PET-OMat-S (machine-learned potential) predicts that intermetallic Ti2Ta2AgCu5 in #99 has a ΔHf of 0.0 eV per atom.